GGA-PBEsol run on MgBe2Te3 (Cc) finished: hole conductivity effective mass (directional harmonic mean) = 0.359 mₑ, arithmetic mean of the Voigt and Reuss shear moduli = 25.22 GPa, isotropic Young's modulus in the Voigt–Reuss–Hill (VRH) scheme = 64.84 GPa, Voigt-Reuss-Hill Poisson ratio ν_VRH = 0.285, longitudinal sound speed in the polycrystalline material = 4.255 km/s
DFT-LDA run on In2Al5GaTe2Se2S4 (Cm) (remark: doubtful: the gap is so narrow that the bands may be inverted) finished: hole conductivity effective mass (directional harmonic mean) = 0.322 mₑ
r²SCAN run on Sn3ZnO4 (Amm2), two-dimensional crystal, 2-layer finished: hole conductivity effective mass (directional harmonic mean) = 1.004 mₑ
BEEF-vdW run on YGa4ScN6 (C2/m) (remark: doubtful) finished: hole conductivity effective mass (directional harmonic mean) = 0.423 mₑ
TASK run on YNbIr2Sb2 (Pmn21) finished: hole conductivity effective mass (directional harmonic mean) = 0.479 mₑ
r²SCAN run on CsKLaBiSe4 (P2/m) (remark: doubtful) finished: hole conductivity effective mass (directional harmonic mean) = 0.790 mₑ
GGA-PBEsol run on Li2Ga2SeTe3 (C2) finished: hole conductivity effective mass (directional harmonic mean) = 0.343 mₑ, arithmetic mean of the Voigt and Reuss shear moduli = 13.34 GPa, isotropic Young's modulus in the Voigt–Reuss–Hill (VRH) scheme = 35.13 GPa, frequency of the highest optical mode at Γ in the computed cell = 349.7 cm^-1, Voigt-Reuss-Hill Poisson ratio ν_VRH = 0.317, longitudinal sound speed in the polycrystalline material = 3.292 km/s
GGA-PBEsol run on Fe4As4Te3Se (P1) (remark: doubtful) finished: hole conductivity effective mass (directional harmonic mean) = 1.458 mₑ
r²SCAN run on ScBi3Se6 (P21/m) finished: hole conductivity effective mass (directional harmonic mean) = 1.004 mₑ, arithmetic mean of the Voigt and Reuss shear moduli = 10.07 GPa, isotropic Young's modulus in the Voigt–Reuss–Hill (VRH) scheme = 27.29 GPa, Voigt-Reuss-Hill Poisson ratio ν_VRH = 0.355, longitudinal sound speed in the polycrystalline material = 2.577 km/s
GGA-PBEsol run on CdZn5Se4TeS (P3) finished: hole conductivity effective mass (directional harmonic mean) = 0.269 mₑ, arithmetic mean of the Voigt and Reuss shear moduli = 25.40 GPa, isotropic Young's modulus in the Voigt–Reuss–Hill (VRH) scheme = 67.03 GPa, frequency of the highest optical mode at Γ in the computed cell = 295.7 cm^-1, energy relative to the composition-weighted average of CdZn5Se4Te2 and CdZn5Se4S2 in their P31m forms = -2.327 meV atom⁻¹, Voigt-Reuss-Hill Poisson ratio ν_VRH = 0.319
SCAN+rVV10 run on TaNbSbO7F (Amm2) finished: hole conductivity effective mass (directional harmonic mean) = 2.164 mₑ
GGA-PBEsol run on Sn2SiSe3S (Cm) (remark: doubtful: the gap is so narrow that the bands may be inverted) finished: hole conductivity effective mass (directional harmonic mean) = 0.173 mₑ
N12 run on Ba2Sr2O3 (Cmm2) (remark: doubtful: the gap is so narrow that the bands may be inverted) finished: hole conductivity effective mass (directional harmonic mean) = 0.940 mₑ
r2SCAN+D3(BJ) run on AuAlGeSe4 (C2) finished: hole conductivity effective mass (directional harmonic mean) = 1.272 mₑ
r2SCAN+rVV10 run on aluminum chloride oxide (AlOCl) (Pca21), two-dimensional crystal, 2-layer finished: hole conductivity effective mass (directional harmonic mean) = 1.364 mₑ
BEEF-vdW run on SrIn2N2 (P63/mmc) finished: hole conductivity effective mass (directional harmonic mean) = 0.115 mₑ